Calculated properties

HSE06 run on AgGaAl₄S₈ (space group P-42m) finished: calculated minimum direct band gap = 3.24 eV
r²SCAN run on Sc₄CoNi₂ (space group I4/mmm) finished: D_calc = 4.96 g/cm3, energy relative to competing phases = 28 meV/atom, cohesion energy = 4.65 eV atom⁻¹, Fermi-level density of states = 0.61 per eV per atom
AMSET without the carriers' screening of phonons (r²SCAN's bands fitted to HSE06's, with spin-orbit coupling) run on kesterite-type copper zinc germanium sulfide, temperature: 300, bands: hse06, carriers: electrons, doping: 19 finished: μe (AMSET, 300 K) = 526 cm²/Vs, second-best-axis μn at 300 K computed with AMSET = 517 cm²/Vs, polar optical phonon (POP) fraction of intrinsic electron scattering at 300 K = 92 %, electron POP scattering rate at 300 K (undoped crystal) = 12.9 per ps, electron drift mobility μ computed using AMSET at a carrier density of 10¹⁹ cm⁻³ and 300 K = 178 cm²/Vs, AMSET n-type conductivity at 300 K for n = 10¹⁹ cm⁻³ = 285 S/cm
r²SCAN run on FeTi3S6 (space group P-31c) finished: ΔEf = -1.34 eV atom⁻¹
r²SCAN run on Ho₄Ir₇Ge₆ (space group Im-3m) (remark: 4f moments left out) finished: magnetic moment per atom = 0.00 μB/atom
r²SCAN run on langasite-type Ca₃Al₃NbSi₂O₁₄ finished: r2SCAN phonon thermal conductivity κph in the direction of best heat conduction at 300 K = 2.10 W/(m·K)
r²SCAN+rVV10 run on Sc₃Bi₂Te (space group P6₃/mmc) finished: G = 39 GPa, E = 98 GPa
r²SCAN run on ScMoO4 (space group P-1) finished: D_calc = 4.95 g/cm3, energy relative to competing phases = 51 meV/atom, cohesion energy = 6.31 eV atom⁻¹